DFT results

Within r²SCAN+rVV10, Pd5GeSb (P63) is found to have a K0 of 156 GPa.
a (001)-oriented V3GaC surface (Cmcm) was studied in r2SCAN, where its γ_surf equals 2.54 J m⁻².
Within PBEsol, B1 CrC is found to have a formation energy per atom of 0.08 eV atom⁻¹.
Within r2SCAN, LiYZn17 (R3m) is found to have a K0 of 85 GPa.